r2SCAN meta-GGA run on La2CuAu (Pmn21) finished: modulus of rigidity (G) = 16.4 GPa, elastic modulus (E) = 45.4 GPa, Poisson's ratio = 0.38, crystal density = 8.46 g cm⁻³, bulk modulus of elasticity = 62.4 GPa, Ranganathan–Ostoja-Starzewski anisotropy index = 0.52
r2SCAN meta-GGA run on Sc2Pt2In (P4/mbm) finished: modulus of rigidity (G) = 44.0 GPa, elastic modulus (E) = 118 GPa, Poisson's ratio = 0.34, crystal density = 10.4 g cm⁻³, bulk modulus of elasticity = 125 GPa, Ranganathan–Ostoja-Starzewski anisotropy index = 0.13
r2SCAN meta-GGA run on hexagonal Mg3Ru2IrSn3 intermetallic (P-62m, no. 189) finished: modulus of rigidity (G) = 53.4 GPa, elastic modulus (E) = 140 GPa, Poisson's ratio = 0.31, crystal density = 8.69 g cm⁻³, bulk modulus of elasticity = 121 GPa, Ranganathan–Ostoja-Starzewski anisotropy index = 0.14
r2SCAN meta-GGA run on tetragonal La5YMg4 intermetallic (P4/mmm, no. 123) finished: modulus of rigidity (G) = 19.9 GPa, elastic modulus (E) = 49.8 GPa, Poisson's ratio = 0.25, crystal density = 4.49 g cm⁻³, bulk modulus of elasticity = 33.5 GPa, Ranganathan–Ostoja-Starzewski anisotropy index = 2.5
r2SCAN meta-GGA run on rhombohedral barium copper phosphide BaCu4P10 (R3m, no. 160) finished: modulus of rigidity (G) = 47.4 GPa, elastic modulus (E) = 119 GPa, Poisson's ratio = 0.26, crystal density = 4.08 g cm⁻³, bulk modulus of elasticity = 82.3 GPa, Ranganathan–Ostoja-Starzewski anisotropy index = 0.77
r2SCAN meta-GGA run on monoclinic Nb6P2N (C2/m, no. 12) finished: modulus of rigidity (G) = 107 GPa, elastic modulus (E) = 277 GPa, Poisson's ratio = 0.29, crystal density = 7.77 g cm⁻³, bulk modulus of elasticity = 219 GPa, Ranganathan–Ostoja-Starzewski anisotropy index = 0.51
r2SCAN meta-GGA run on SrAg2VS4 (I222) finished: modulus of rigidity (G) = 16.3 GPa, elastic modulus (E) = 44.2 GPa, Poisson's ratio = 0.35, crystal density = 4.52 g cm⁻³, bulk modulus of elasticity = 48.6 GPa, Ranganathan–Ostoja-Starzewski anisotropy index = 0.18
r2SCAN meta-GGA run on tetragonal Sr5Zn3 intermetallic (P4/mmm, no. 123) finished: modulus of rigidity (G) = 13.7 GPa, elastic modulus (E) = 33.7 GPa, Poisson's ratio = 0.23, crystal density = 3.72 g cm⁻³, bulk modulus of elasticity = 20.9 GPa, Ranganathan–Ostoja-Starzewski anisotropy index = 0.17
r2SCAN+rVV10 run on monoclinic C3N3Cl3 (C2/c, no. 15) finished: modulus of rigidity (G) = 7.1 GPa, elastic modulus (E) = 18.1 GPa, Poisson's ratio = 0.28, crystal density = 2.05 g cm⁻³, bulk modulus of elasticity = 12.4 GPa, Ranganathan–Ostoja-Starzewski anisotropy index = 6.1
r2SCAN meta-GGA run on cubic MgCu2In intermetallic (Fm-3m, no. 225) finished: modulus of rigidity (G) = 43.4 GPa, elastic modulus (E) = 113 GPa, Poisson's ratio = 0.30, crystal density = 7.09 g cm⁻³, bulk modulus of elasticity = 94.1 GPa, Ranganathan–Ostoja-Starzewski anisotropy index = 3.1
r2SCAN meta-GGA run on hexagonal Nb2Cr3Ru intermetallic (P63/mmc, no. 194) finished: modulus of rigidity (G) = 73.0 GPa, elastic modulus (E) = 190 GPa, Poisson's ratio = 0.30, crystal density = 8.44 g cm⁻³, bulk modulus of elasticity = 159 GPa, Ranganathan–Ostoja-Starzewski anisotropy index = 0.14
r2SCAN meta-GGA run on tetragonal FePt5Ag2 intermetallic (I4/mmm, no. 139) finished: modulus of rigidity (G) = 67.6 GPa, elastic modulus (E) = 182 GPa, Poisson's ratio = 0.35, crystal density = 16.8 g cm⁻³, bulk modulus of elasticity = 198 GPa, Ranganathan–Ostoja-Starzewski anisotropy index = 0.45
r2SCAN meta-GGA run on tetragonal W2YSi2C (P4/mmm, no. 123) finished: modulus of rigidity (G) = 101 GPa, elastic modulus (E) = 260 GPa, Poisson's ratio = 0.28, crystal density = 9.31 g cm⁻³, bulk modulus of elasticity = 197 GPa, Ranganathan–Ostoja-Starzewski anisotropy index = 0.75
r2SCAN meta-GGA run on monoclinic RhIr2Pt2 intermetallic (C2/m, no. 12) finished: modulus of rigidity (G) = 155 GPa, elastic modulus (E) = 401 GPa, Poisson's ratio = 0.29, crystal density = 20.1 g cm⁻³, bulk modulus of elasticity = 316 GPa, Ranganathan–Ostoja-Starzewski anisotropy index = 0.20
r2SCAN meta-GGA run on orthorhombic Ru5GaAl6 intermetallic (Immm, no. 71) finished: modulus of rigidity (G) = 107 GPa, elastic modulus (E) = 273 GPa, Poisson's ratio = 0.27, crystal density = 7.56 g cm⁻³, bulk modulus of elasticity = 196 GPa, Ranganathan–Ostoja-Starzewski anisotropy index = 0.24
r2SCAN meta-GGA run on orthorhombic Sc3NiRu2 intermetallic (Cmmm, no. 65) finished: modulus of rigidity (G) = 63.8 GPa, elastic modulus (E) = 166 GPa, Poisson's ratio = 0.30, crystal density = 6.83 g cm⁻³, bulk modulus of elasticity = 140 GPa, Ranganathan–Ostoja-Starzewski anisotropy index = 0.19